First-principles data

Task: estimate the PBEsol result for ScNaSSe (R3m).
Answer: average electron effective mass 0.91 mₑ

Task: estimate the r²SCAN+D3(BJ) result for orthorhombic ZnSiN$_{2}$ (+1% equibiaxial strain in (001), other strain components zero) (remark: without LO-TO splitting).
Answer: highest phonon wavenumber at q = 0 (without LO–TO splitting) 941 cm-1

Q: What does PBEsol give for Co4Al3Sn (P4/mmm)?
A: The mass density is 7.458 g cm⁻³, the mean nearest-neighbor separation is 2.485 Å, the lattice parameter a is 2.846 Å, the c-axis lattice parameter is 11.97 Å and the mean bond length between the Sn site and its 8 nearest neighbours is 2.655 Å.

Q: What does PBEsol give for hexagonal Ba$_{2}$Zn$_{2}$SnAs (P$\bar{6}$m2) (fixed Ba$_{2}$Au$_{2}$SnAs cell)?
A: The calculated band-gap energy is 0.0 eV.

Task: estimate the PBEsol+SOC result for orthorhombic ordered PrMn$_{2}$Si$_{1.5}$Ge$_{0.5}$ (Amm2) (remark: doubtful: the reference from which the result counts may be unsound).
Answer: ΔH$_{mix}$ relative to PrMn$_{2}$Si$_{2}$ (I4/mmm) and PrMn$_{2}$Ge$_{2}$ (I4/mmm) -3.063 meV per atom

Q: What does MACE-MPA-0 (machine-learned potential) give for Co4Pd5 (I4/mmm)?
A: The volume is 14 Å³/atom.

Task: estimate the HSE06 result for orthorhombic InTeS (Cmcm) (at p = 4.5 GPa) (remark: doubtful: the k-points may have missed a band edge, or a crossing of bands).
Answer: electronic density of states near the Fermi level (within about 0.2 eV) 0.052 states/eV per atom

Q: What does HSE06 give for trigonal MgPb$_{2}$SSe$_{2}$ (P$\bar{3}$m1) (remark: doubtful: it includes the strain energy of another functional's geometry)?
A: The E$_{f}$ is -0.8 eV per atom.

Task: estimate the DD-r²SCANH result for AgInTe2 (I-42m) (-0.5% biaxial strain in the (110) plane).
Answer: calculated E$_{g}$^dir 1.955 eV
As measured, unstrained AgInTe2 (I-42d) has a smallest direct gap of 1.12 eV (300 K, absorption).

Q: What does optB86b-vdW give for tetragonal AgSc$_{2}$AsSe$_{2}$ (I$\bar{4}$m2) (+2% uniaxial strain parallel to [100])?
A: The volume is 28 Å³/atom.

Q: What does PBEsol give for tetragonal In$_{2}$SnTe (I$\bar{4}$2d)?
A: The modulus of rigidity (Hill average) is 15.57 GPa, the Young's modulus (Voigt–Reuss–Hill average) is 40.80 GPa, the elastic stiffness constant C$_{11}$ is 48.47 GPa, the elastic stiffness constant C$_{12}$ is 29.95 GPa, the elastic stiffness constant C$_{13}$ is 28.69 GPa and the elastic stiffness constant C$_{33}$ is 50.62 GPa.

Q: What does vdW-DF3-opt1 give for Ta2V4N3 (C2/m)?
A: The electronic density of states near the Fermi level (within about 0.4 eV) is 0.594 states/eV per atom.

Task: estimate the r2SCAN result for moganite (SiO$_{2}$) (+1.5% equibiaxial strain in (010), other strain components zero).
Answer: E$_{strained}$ − E$_{unstrained}$ 1.570 meV per atom and mean in-plane stress σ$_{∥}$ (positive = tensile) 1.282 GPa

Q: What does rVV10 give for La2AlSbTe6 (Cm) (remark: without LO-TO splitting)?
A: The highest phonon wavenumber at q = 0 (without LO–TO splitting) is 269 cm-1.

Q: What does r²SCAN+SOC give for tetragonal LiAu$_{5}$Al (P4/mmm)?
A: The volume is 17 Å³/atom.

Task: estimate the optB88-vdW result for orthorhombic Ti$_{2}$TaAl$_{3}$ (Cmmm).
Answer: softest optical mode frequency at q = 0 (negative if unstable) 180.2 cm-1

Task: estimate the r2SCAN result for Mo2VN3 (Amm2).
Answer: volume 10 Å³/atom

Task: estimate the HSE06 result for Rh2Ni3 (Immm) (-1% biaxial strain in the (100) plane).
Answer: electronic density of states near the Fermi level (within about 0.2 eV) 0.353 states/eV per atom, near-E$_{F}$ spin polarization -38.83 %, largest on-site spin moment 1.162 Bohr magnetons, E$_{strained}$ − E$_{unstrained}$ -13.87 meV per atom and mean in-plane stress σ$_{∥}$ (positive = tensile) -1.562 GPa

Task: estimate the HSE06 result for orthorhombic RhPt$_{2}$NiAl$_{4}$ (Cmmm).
Answer: calculated band-gap energy 0.0 eV

Task: estimate the HSE06 result for monoclinic ScAgIn (Pm).
Answer: calculated band-gap energy 0.0 eV

Q: What does PBEsol give for ZrTi4C5 (I4/m) (on the lattice of TaTi4C5)?
A: The bulk resistivity at room temperature is 13 μΩ·cm.

Q: What does r²SCAN+rVV10 give for hexagonal VTe$_{2}$ (P$\bar{6}$m2)?
A: The E$_{f}$ is -0.4 eV per atom.

Q: What does r2SCAN give for tetragonal ordered GeAs$_{0.25}$P$_{0.75}$ (I4mm) (at p = 3 GPa)?
A: The lattice parameter a is 5.018 Å, the c-axis lattice parameter is 11.34 Å, the mass density is 5.330 g cm⁻³, the mean nearest-neighbor separation is 2.384 Å, the shortest As–neighbor distance in the first coordination shell is 2.450 Å and the maximum first-shell bond length around arsenic is 2.561 Å.

Q: What does r2SCAN give for PbCdSTe (R3m)?
A: The E$_{f}$ is -0.5 eV per atom.